crystal; case; functional; remark; O 1s core-electron binding energy (CEBE) from the adsorbate-free substrate's vacuum level on a scale anchored to one measured line [eV]; O 1s CLS relative to the substrate component [eV]
amorphous SiO2 after drying, with 1.4 free OH/nm² and exposed, strained Si centers; "surface O atom (bonded to Si, and to Si of the adsorbate; level with the adsorbate-free surface's top heavy atom) beside reacted SiHCl3 (split into Cl3Si (on O) and H (on Si)), surface coverage 0.69 nm⁻²"; HSE06 ΔSCF on r²SCAN+rVV10 geometries; "its lab check passed, but had no case like this; one small patch, and a learned potential made the glass; the surface is metastable, as it has a lower form; other products may be lower"; 538.08; -0.08
hydroxylated monoclinic HfO2 (-111) facet with 2.3 terminal OH and 2.3 μ-OH groups per nm²; "surface O atom (bonded to Hf, and to Hf of the adsorbate; 0.1 Å above the adsorbate-free surface's top heavy atom) beside the adsorbed product of the step (O)2HfCl2* + H2O → (O)2HfCl(OH)* + HCl (earlier: HfCl4 binds at O-H and loses Cl as HCl, then the grafted group loses Cl as HCl to another O-H), surface coverage 0.76 nm⁻²"; PBEsol ΔSCF on r²SCAN+rVV10 geometries; "its lab check passed, but had no case like this; the product may have lower forms"; 535.21; -0.14
hydroxylated alpha-phase Al2O3 (0001) with 15.3 × 10¹⁴ bridging OH groups per cm²; "surface O atom (bonded to H and 2 Al, and to C of the adsorbate; donating 2 H bonds to O; 0.1 Å above the adsorbate-free surface's top heavy atom) beside intact adsorbed CF2, surface coverage 0.73 nm⁻²"; HSE06 ΔSCF on r²SCAN+rVV10 geometries; its lab check passed, but had no case like this; 537.13; 2.97